* Rb2AuCuTe2 (C2/m): HSE06 hybrid DFT formation energy per atom -0.76 eV/atom
* K<sub>2</sub>MnBr<sub>4</sub> (I4/mmm, no. 139): MACE-MPA-0 (machine-learned potential) (remark: not the ground state) formation energy per atom -1.48 eV/atom
* Na<sub>2</sub>HfF<sub>6</sub> (Immm, no. 71): r2SCAN-L formation energy per atom -3.51 eV/atom
* andalusite (Al<sub>2</sub>SiO<sub>5</sub>): DFT (PBEsol) formation energy per atom -3.05 eV/atom [experiment: formation enthalpy -2587.5 kJ/mol (andalusite, 298.15 K)]
* FeAl (R-3m, no. 166): MACE-MPA-0 (machine-learned potential) (remark: not the ground state) formation energy per atom -0.15 eV/atom [experiment: FeAl (B2, Pm-3m): formation enthalpy -50 kJ/mol]
* TiMnGaC (P-6m2, no. 187): TM (remark: doubtful: it includes the strain energy of another functional's geometry) formation energy per atom -0.52 eV/atom
* La<sub>2</sub>Ir<sub>4</sub>GaSn<sub>3</sub> (P-4m2, no. 115): SevenNet-0 (machine-learned potential) formation energy per atom -0.64 eV/atom
* MnAlSi (P4/nmm, no. 129): r2SCAN meta-GGA (remark: doubtful: it includes the strain energy of another functional's geometry) formation energy per atom -0.27 eV/atom
* ordered Sr<sub>0.5</sub>Ca<sub>0.5</sub>Sn<sub>0.5</sub>Ge<sub>0.5</sub>Se<sub>2</sub> (P-1, no. 2): PET-OMAD-S (machine-learned potential) formation energy per atom -1.13 eV/atom
* Pd<sub>6</sub>In (R-3, no. 148): r2SCAN meta-GGA formation energy per atom -0.16 eV/atom
* SrNbSb<sub>2</sub> (R-3m, no. 166): r2SCAN meta-GGA formation energy per atom -0.54 eV/atom
* Nb2TaVPb4Sb4 (I4mm): DFT (PBEsol) formation energy per atom 0.24 eV/atom
* AgPtIn<sub>3</sub> (P2/m, no. 10): mBEEF (remark: doubtful: it includes the strain energy of another functional's geometry) formation energy per atom -0.29 eV/atom
* Nb<sub>3</sub>Mn<sub>2</sub>Pd (P4/mmm, no. 123): DFT (PBEsol) formation energy per atom -0.17 eV/atom
* C2H5F6N2Sb (P21/c): r2SCAN+D3(BJ) formation energy per atom -1.28 eV/atom
* CdPb<sub>5</sub>S<sub>2</sub>Se<sub>4</sub> (P1, no. 1): PET-MAD-S 1.6 (machine-learned potential) formation energy per atom -0.68 eV/atom
* Ta<sub>5</sub>Mn<sub>3</sub> (P4/mmm, no. 123): TM (remark: doubtful: it includes the strain energy of another functional's geometry) formation energy per atom -0.22 eV/atom
* Dy<sub>2</sub>SbO<sub>2</sub> (I4/mmm, no. 139): r2SCAN meta-GGA (remark: doubtful: it includes the strain energy of another functional's geometry) formation energy per atom -2.89 eV/atom
* CuInSi<sub>2</sub>O<sub>6</sub> (R3, no. 146): r2SCAN meta-GGA formation energy per atom -2.19 eV/atom
* PtCuPS2 (Cmc21): MS2 (remark: doubtful: it includes the strain energy of another functional's geometry) formation energy per atom -0.40 eV/atom
* Ca<sub>3</sub>Ga<sub>3</sub>Si<sub>2</sub>TaO<sub>14</sub> (P321, no. 150): DFT (PBEsol) formation energy per atom -2.75 eV/atom
* Y<sub>4</sub>CoRhPd (P2/m, no. 10): HSE06 hybrid DFT formation energy per atom -0.55 eV/atom
* Pb<sub>2</sub>ZnSSe<sub>2</sub> (I4mm, no. 107): HSE06 hybrid DFT (remark: doubtful: it includes the strain energy of another functional's geometry) formation energy per atom -0.52 eV/atom
* Rh2AgGe (Fm-3m): RPA@r2SCAN formation energy per atom -0.16 eV/atom